Compound	Symmetry	System	Method	Remark	Result
orthorhombic B4P3N	Imm2, no. 44	+1% biaxial strain in the (010) plane	GFN1-xTB (tight binding)	-	strain energy per atom 5.558 meV per atom; mean in-plane stress σ_∥ (positive = tensile) 6.177 GPa
rhombohedral B4PBiSb2	R3m, no. 160	-	GW (G₀W₀@HSE06)	-	theoretical bandgap 0.92 eV
orthorhombic ordered ScGa0.5Al0.5	Pmma, no. 51	-	DFT-PBEsol	-	E_f -0.55 eV/atom
inverse Heusler Fe2NiGa	-	-	DFT-PBEsol	-	second-order elastic constant C12 182.7 GPa; second-order elastic constant C44 138.7 GPa; maximum local spin moment 2.623 μ_B; Voigt-Reuss-Hill Poisson ratio ν_VRH 0.339
Mg2CuSn	P4/mmm	on the lattice of Mg2AuSn	vdW-DF3-opt2	doubtful	average v_F 9.762 10⁵ m/s
cubic titanium iridium germanide TiIrGe	F-43m, no. 216	-	RPA@r2SCAN	-	E_f -0.60 eV/atom
orthorhombic scandium indium nitride ScIn2N3	Immm, no. 71	-	DFT (r2SCAN)	-	mean atomic volume 12.3 A^3/atom
monoclinic potassium tin hydride KSnH	P21/m, no. 11	-	hybrid DFT (HSE06)	-	theoretical lowest direct bandgap 0.848 eV